Computed values

Compound  Space group  Method  Remark  Highest optical phonon frequency at Γ [cm⁻¹]
BaSrZr2O6  R3m  MACE-MPA-0 (machine-learned potential)  without LO-TO splitting  777
WC-type TaN  -  optB88-vdW  without LO-TO splitting  534